{"compound": "C54-TiSi2(010) surface", "system": "8.3 Å thick film", "method": "PBEsol", "DOS within ~0.2 eV of EF [states/eV per atom]": 0.545}
{"compound": "PtNi2(001) surface", "space_group": "#10", "system": "6.3 Å thick film", "method": "PBEsol", "DOS within ~0.2 eV of EF [states/eV per atom]": 1.717, "spin polarization near the Fermi level [%]": -73.18, "largest on-site spin moment [μ_B]": 0.853}
{"compound": "beta-AuSe(010) surface", "system": "7.5 Å thick film", "method": "r2SCAN", "DOS within ~0.2 eV of EF [states/eV per atom]": 0.468}
{"compound": "zinc-blende TaC(110) surface", "system": "5.1 Å thick film", "method": "PBE", "remark": "doubtful", "DOS within ~0.2 eV of EF [states/eV per atom]": 0.272}
{"compound": "AlB2", "system": "(11-20)-oriented slab, film thickness ~8 Å", "method": "SCAN", "DOS within ~0.2 eV of EF [states/eV per atom]": 0.167}
{"compound": "SrAuSi3", "space_group": "#107", "method": "PBEsol", "DOS within ~0.2 eV of EF [states/eV per atom]": 0.249}
{"compound": "2H-TaS2", "space_group": "#194", "method": "WC", "DOS within ~0.2 eV of EF [states/eV per atom]": 0.746}
{"compound": "FeVSi2(100) surface", "space_group": "#4", "system": "4.6 Å thick film", "method": "PBE", "remark": "doubtful", "DOS within ~0.2 eV of EF [states/eV per atom]": 0.795}
{"compound": "ZrN", "system": "(10-10)-oriented slab, thickness ~8 Å, As replacing the outermost N atoms", "method": "PBE", "DOS within ~0.2 eV of EF [states/eV per atom]": 0.470}
{"compound": "beta-Sn", "space_group": "I41/amd", "system": "(101) surface, 17.0 Å film", "method": "PBE", "DOS within ~0.2 eV of EF [states/eV per atom]": 0.534}
{"compound": "Na2Au(101) surface", "space_group": "#140", "system": "4.3 Å thick film", "method": "LDA", "DOS within ~0.2 eV of EF [states/eV per atom]": 0.358}
{"compound": "PtCoO2(11-20) surface", "space_group": "#166", "system": "5.7 Å thick film", "method": "r²SCAN+rVV10", "DOS within ~0.2 eV of EF [states/eV per atom]": 0.390}